According to PET-MAD, B4Co11Dy3(0001) surface (space group No. 191) has a non-dissociative NH3 adsorption energy for structures optimised and evaluated with a machine-learning interatomic potential of -1.19 eV.

At the a learned potential, on a structure that the potential relaxed and DFT didn't level, K2Ti7O7 (space group P3) shows a volume after relaxation with a machine-learning interatomic potential instead of DFT of 14.71 Å³ per atom, a ΔE_f with both energy and relaxation from an ML potential instead of DFT of -2.315 eV/atom and a MLIP energy above competing phases (MLIP-relaxed structure, no DFT relaxation) of 100 meV/atom.

At the r2SCAN level, As4Ca4Sn (space group No. 19) shows a formation energy per atom of -1.1 eV/atom.

According to r2SCAN+rVV10, GaAlSe3 (space group Pnma) has a magnetization M of 0.0 Bohr magnetons per atom.

At the HSE06 level, ThAl4C4 (space group I4) shows a calculated energy band gap of 0.5 eV.

At the r2SCAN+rVV10 level, K2CdTe2 (space group Ibam) shows a magnetization M of 0.0 Bohr magnetons per atom.

According to r2SCANh, TlAg14In6Ga7O28 (space group P-3) has a calculated density of 7.43 g cm⁻³.

According to r2SCAN, Mg12C15H16Cl24 (space group No. 143) has a magnetization M of 0.0 Bohr magnetons per atom.

At the r2SCAN level, InO2Rb (space group No. 61) shows an incompressibility of 46 GPa.

According to r2SCAN, Hg2Nb2O7 (space group Fd-3m) has a formation energy per atom of -2.0 eV/atom.

At the HSE06+D3 level, Bi2Br2Sn (space group No. 166) shows a calculated density of 6.88 g cm⁻³ and a decomposition energy (negative if stable) of 99 meV/atom.

At the r2SCAN+U+rVV10 level, CuGa2Si4O12 (space group P21) shows a G of 36 GPa and a modulus of elasticity of 91 GPa.

According to HSE06, GdSi62P (space group R3m) has a calculated energy band gap of 0.8 eV.

According to r2SCAN+rVV10, the (310) surface of Pd4HgSb12 (space group Im-3) has a work function φ of 4.7 eV.

According to r2SCAN, KSc17Se25 (space group Cm) has a magnetization M of 0.0 Bohr magnetons per atom.

At the HSE06 level, Na2O4Sr (space group No. 12) shows a volume of 14 Å³ per atom.

According to r2SCAN, AgBHg2S4 (space group No. 121) has a magnetization M of 0.0 Bohr magnetons per atom.

According to r2SCAN, Ba4CaCd3Mo4O24Sr4 (space group No. 2) has a formation energy per atom of -2.6 eV/atom.

At the the study of a defect (r2SCAN+rVV10, against HSE06's band edges) level, a carbon-for-nitrogen substitution in CuN3Si2 (space group No. 36) shows a mid-gap defect formation energy in the most favourable chemical-potential limit of 2.53 eV.

According to r2SCAN, a neutral vacant oxygen site in Ir2KO4 (space group No. 59) has a net moment change per monovacancy (ΔM_vac) of -1.85 Bohr magnetons.

At the PBEsol, with faces that a learned potential relaxed and DFT didn't level, CuIn2NaS4 (space group No. 121) (face: (0 0 1)) shows a formation energy of a 5 nm nanoparticle from MLIP-relaxed slabs (no DFT relaxation) of -0.548 eV/atom.

At the r2SCAN level, Ac4Be3O9 (space group P21) shows a volume of 14 Å³ per atom.

According to r2SCAN+rVV10, InAl2N3 (space group P63mc) has a magnetization M of 0.0 Bohr magnetons per atom.

According to HSE06, o-silicon diphosphide (space group No. 62) has a formation energy per atom of -0.2 eV/atom.